| Compound | Symmetry | System | Functional | Remark | Result |
|---|---|---|---|---|---|
| aluminum self-interstitial diffusing along the symmetrical Σ3 (112)[1-10] tilt boundary in CsCl-structured IrAl | - | - | RPBE | not checked against measurements | E_seg relative to the same defect in bulk IrAl (negative = bound) -2.58 eV |
| B3 AlAs | - | Si-Si pair (SiAl–SiAl), charge 0, Cs symmetry, local vibrational mode: the 3rd highest of 6 found about its light atoms, mostly of atoms other than the defect's Si and Si, in a phonon gap | r²SCAN | its lab check passed, but had no case like this; the defect has a further local mode, which wasn't calculated | ω_harm 317 cm⁻¹; ω_harm (64-site cell, 1 k-point) 316 cm⁻¹; ω_harm (both defect Si atoms as ³⁰Si instead of ²⁸Si) 316 cm⁻¹ |
| amorphous multicomponent oxide with In, Ga and Zn cations in a mole ratio of 4:2:3 | - | In atom (neighbours O at 2.09, 2.11, 2.13 and 2.14 Å; nearest metal Zn at 3.11 Å; 2.34 Å from the defect) at an O vacancy (charge +2; the missing O was bonded to 1 In, 1 Ga and 1 Zn; nearest metals In at 2.3 Å, Zn at 2.7 Å, Zn at 2.7 Å, Ga at 3.2 Å and Ga at 3.4 Å) | r2SCAN ΔSCF | not checked against measurements; a learned potential made the glass; includes a lasting rearrangement of the glass; without the cell's charged background, about 0.2 eV higher per unit of positive charge | In 3d core-level shift (CLS) from the mean In binding energy in the pristine film 0.66 eV |
| amorphous multicomponent oxide with In, Ga and Zn cations in a mole ratio of 10:1:1 | - | nearest metal to an H on metal at an O vacancy holding two H (charge 0) | HSE06 ΔSCF on r2SCAN geometries | not checked against measurements; a learned potential made the glass; some sites include a lasting rearrangement of the glass | average In 3d chemical shift at 10 indium sites from the mean indium binding energy in the defect-free film 0.03 eV; lowest In 3d chemical shift from the mean indium binding energy in the defect-free film (10 sites where the atom is indium) -0.28 eV; XPS binding-energy shift of In 3d from the indium average in the defect-free film (highest value among 10 sites where the probed atom is In) 0.38 eV; 1σ scatter in ΔEB(In 3d) over 10 sites where the atom is In 0.25 eV; In 3d core-level binding energy shift relative to the In average in the defect-free film, averaged over the 3 sites bonded to 4 O and 1 H -0.01 eV; In 3d core-level binding energy shift relative to the In average in the defect-free film, averaged over the 5 sites bonded to 5 O and 1 H -0.01 eV |
| cubic RuSi | Pm-3m, #221 | Ta replacing Si (TaSi), chemical potentials bounded by the elemental phases or spontaneous vacancy formation, competing compounds not considered | RPBE on r2SCAN geometries | not checked against measurements; may not be converged with the cell's size | solution energy of Ta under Ru-rich conditions, relative to bulk Ta 0.41 eV; solution energy of Ta under Si-rich conditions, relative to bulk Ta 0.88 eV |
| α-Al2O3 | - | Ca-Ca pair (CaAl–CaAl), energetically preferred configuration in each charge state | DD-r2SCAN | not checked against measurements | acceptor ionization energy (0/-) 2.39 eV; pressure coefficient of ε(0/-1) − EV -6 meV/GPa; pressure coefficient of the depth of the (0/-1) charge transition level below the conduction band edge 57 meV/GPa |
| amorphous-phase AlOF | - | ligand transfer F* + CCl4 → Cl* + CFCl3, which hands Cl to a top Al atom (originally bonded to 4 F and 2 O), periodic surface cell, 1.39 nm² in area | rev-vdW-DF2//r2SCAN+rVV10 | r2SCAN+rVV10 missed its lab check on barriers; a higher saddle may lie on the way; includes a rearrangement after desorption; one site of one small amorphous model; the starting site has a lower form | overall activation barrier including product desorption (maximum energy increase from any state to a subsequent one) 1.17 eV |
| zinc blende AlN with B on 12.5% of the cation sites and Gd on 12.5% of the cation sites | - | stress-free, one quasi-random Al36B6Gd6N48 cell | HSE06 on r2SCAN+rVV10 geometries | not checked against measurements; 4f levels left out | ΔE_VBM with respect to the wurtzite phase (aligned at anion sites) 0.04 eV; lowest unoccupied level relative to that of the wurtzite phase, aligned at the anions -0.38 eV |
| rutile SnO2 | - | P replacing O (PO), 1E20 defects/cm3 of charge +3, P shifted off its lattice site (interstitial-like, adjacent vacancy), no phonon scattering by carriers, direction-averaged | r2SCAN + T-matrix and Boltzmann transport | this method missed its lab check on dopants that give free carriers; the defect's scattering is probably a little low | phonon thermal conductivity degradation (T = 300 K) 57 %; 300 K thermal resistivity rise due to defects 28 m K/kW |
| rhombohedral LaAlO3 | - | Mg-vacancy pair (MgAl–VAl), charge state -2 | r²SCAN | - | Bader charge on a single O atom at 2.8 Å from the defect centre -1.52 e; Bader charge on a single La atom at 2.8 Å from the defect centre 2.12 e; Bader charge on a single O atom at 3.0 Å from the defect centre -1.44 e; net Bader charge of one oxygen atom located 3.9 Å from the center of the defect, for the lower-valued of 2 kinds of site there -1.52 e; Bader charge of one O atom 3.9 Å from the defect center (higher value of the 2 types at that distance) -1.45 e; Bader charge on a single La atom at 4.4 Å from the defect centre 2.13 e |
| gaseous HfCp2Cl | - | name: chlorobis(cyclopentadienyl)hafnium | G0W0@ωB97X-D3(BJ)//ωB97X-D3(BJ) | not checked against measurements | binding energy of occupied level 7, counted from the highest, with levels of like energy grouped 11.5 eV; binding energy of occupied level 8, counted from the highest, with levels of like energy grouped 13.2 eV; binding energy of occupied level 9, counted from the highest, with levels of like energy grouped 13.3 eV; binding energy of occupied level 10, counted from the highest, with levels of like energy grouped 14.0 eV; binding energy of occupied level 11, counted from the highest, with levels of like energy grouped 14.1 eV; binding energy of occupied level 12, counted from the highest, with levels of like energy grouped 17.7 eV |
| zinc blende ZnS | F-43m, #216 | Sn replacing Zn (SnZn), energetically preferred configuration in each charge state | r²SCAN | not checked against measurements | (2+/+) level relative to the valence band maximum 1.05 eV; pressure coefficient of ε(+2/+1) − EV -1 meV/GPa; pressure coefficient of the depth of the (+2/+1) charge transition level below the conduction band edge 59 meV/GPa |
| Ga impurity in the Σ17 (410)/[001] symmetrical tilt grain boundary of fcc Cu | - | areal solute density 1/0.79 nm⁻² | r²SCAN | not checked against measurements | solute energy at the most stable free-surface site on either side of the fracture, relative to substitutional solution in bulk Cu (negative = segregates) -0.49 eV |
| α-quartz SiO2 | P3221 | F on O's site next to S on O's site, charge 0, spin 1/2, about C1 symmetry, nucleus: F with 1 Si at 1.58 Å, part of the defect, 2.88 Å from the atom with the most spin | HSE06 | this charge is never the stable one; in a test radical the isotropic part was over 25% off the all-electron value | ¹⁹F isotropic hyperfine interaction A_iso -2.71 MHz; axial component b of the fluorine-19 hyperfine interaction (A∥ = a_iso + 2b) 1.23 MHz |
| amorphous HfO2 surface with OH at an areal density of 6.7 nm⁻² | - | C atom (bonded to 3 H and C; one of 3 alike) of intact adsorbed tBuCOOH, adsorbed at an areal density of 0.84/nm² | HSE06 ΔSCF on r2SCAN+rVV10 geometries | not checked against measurements; one small patch, and a learned potential made the glass; at best metastable, as a reacted form is lower | core-level C 1s binding-energy shift (relative to C bonded to 3 H and C in gaseous tBuCOOH, a mean over 3 such atoms) -0.94 eV |
| CH2OH adsorbed on Si-terminated ZrSi2(021) (axes c < a < b) | - | - | RPBE//rev-vdW-DF2 | the same calculation in rev-vdW-DF2 missed its lab check | ΔE_form with CH4, H2O and H2 gases as the energy reference 1.07 eV |
| antiferrodistortive SrTiO3 | - | La-vacancy pair (LaSr–VO), charge +3, on the O site with 2 Ti at 1.96 Å and 4 Sr at 2.67 to 2.85 Å, atom: O with 2 Ti at 1.93 to 2.05 Å, 1 La at 2.63 Å and 3 Sr at 2.64 to 3.02 Å, 2.6 Å from the defect | PBEsol ΔSCF on r2SCAN geometries | such values missed their lab check | O 1s BE shift referenced to the same crystallographic site in the pristine host 0.11 eV; ΔEB(O 1s) relative to the perfect-crystal O site average 0.11 eV |
| gas-phase dissociative ionization e⁻ + SbMe2Ph → SbMePh + CH3⁺ + 2 e⁻ | - | - | B2GP-PLYP-D3(BJ)//ωB97X-D3(BJ) | not checked against measurements | thermodynamic threshold (T = 0 K) 12.21 eV |
| NH* + O* → OH* + N* on Rh(100) | - | - | RPBE//rev-vdW-DF2 | - | transition-state energy relative to the separately adsorbed reactants 0.97 eV |
| H3O⁺-assisted cleavage of the Ge–O bond by HF in water for the Ge(OH)-OGeOH cluster model of GeO | - | 3 additional explicit water molecules, 1 M preassociated etchant, associative pathway | LC-ωPBE-D3(BJ)/SMD//B3LYP-D4 | this method missed its lab check; in ωB97M-V/SMD it lies below a neighboring minimum, so is no barrier from that side | Gibbs energy ΔG of transition state 3 (hydrogen transfer step) with respect to infinitely separated reactants at 25 °C -39.2 kJ mol⁻¹ |
| monoclinic ZrO2 | P21/c, #14 | Se replacing O (SeO), O sublattice position coordinated by 3 Zr atoms, mean separation 2.09 Å, total spin magnetization 0 μB (charge state +2), 1 μB (charge state +1), metastable state of the +2 defect | HSE06 | it has rearranged away from the named sites; one charge is never the lowest (negative U); from an extrapolated curve; such barriers missed their lab check, and real ones can be far lower | height of the crossing point above the initial-state minimum in the configuration coordinate diagram, electron capture at q = +2 0.10 eV |
| CH3C(CH)O(a) → CH3CCH(a) + O(a) on CoSi2(110)-Co/Si | - | - | rev-vdW-DF2 | this method missed its lab check | Ea from the adsorbed reactant 0.48 eV |
| NbBr5 adsorbed on Si-terminated NbSi2(10-12) precovered with 3.3 N(CH3)2 per nm² | - | 1.53 nm² cell | r2SCAN+rVV10//rev-vdW-DF2 | the same calculation in rev-vdW-DF2 missed its lab check on clean surfaces; the layer rearranges into a higher form than its reference, and a lower one may exist; it may split as it lands; the search may have missed a lower arrangement of the layer | energy of adsorption (negative = exothermic) -1.96 eV |
| amorphous In-Ga-Zn oxide (In:Ga:Zn = 1:3:6) | - | Ga atom (bonded to 5 O; 3.02 Å from the defect) at an O vacancy holding one H (charge -1; as H on metal; the missing O was bonded to 3 In and 1 Zn; nearest metals In at 2.1 Å, Zn at 2.3 Å, In at 2.4 Å, In at 2.4 Å and In at 3.1 Å) | r²SCAN | not checked against measurements; a learned potential made the glass; it may ionize in a larger cell; metals trap two of the electrons, and in HSE06 such forms are almost never as stable as charge +1; without the cell's charged background, about 0.2 eV higher per unit of positive charge; with the core hole its sign may differ | Ga 1s binding energy shift without final-state effects, relative to the Ga average in the defect-free film -0.31 eV; defect-induced initial-state shift in the Ga 1s binding energy of the same atom -0.17 eV |